Simulation summary

At the r²SCAN level, Ag3InF6 (space group P21/c) shows a density of 6.20 g/cm³, an energy above competing phases of 13 meV/atom and a cohesive energy of 3.45 eV/atom.

At the r²SCANh level, Ca16Ge15O48N (space group P-1) shows a density of 5.09 g/cm³ and an energy above competing phases of 183 meV/atom.